First-principles data

According to r2SCAN+rVV10, a 3-atom Mo cluster on bare monoclinic ZrO2(-111) (lowest flat-lying form) (remark: the flat form isn't level) has a closest Mo···Mo contact within the cluster of 2.16 Å, a shortest interatomic distance to O in the surface of 2.07 Å, a net Bader charge of the cluster of 0.68 e, a total Hirshfeld spin moment of the cluster of 0.1 Bohr magnetons and an adhesion energy relative to the free cluster frozen in its supported geometry (positive = bound) of 5.25 eV.
At the r2SCAN+rVV10 level, an adsorbed molybdenum cluster of 2 atoms on clean InP(110) (most stable isomer identified, with any surface reaction) (remark: an atom lies within the surface; the lowest form lies wholly beneath the top layer; it reacts with the surface, and a lower structure may well be missing) shows a closest Mo···Mo contact within the cluster of 2.90 Å, a net Bader charge of the cluster of 1.43 e, a total Hirshfeld spin moment of the cluster of 1.5 Bohr magnetons and an adhesion energy relative to the free cluster frozen in its supported geometry (positive = bound) of 7.47 eV.